Computed values

With GGA-PBE, we obtain for orthorhombic Co2P a formation energy of -0.52 eV atom⁻¹. Experiment gives it a formation enthalpy of -45 kcal/mol (298 K).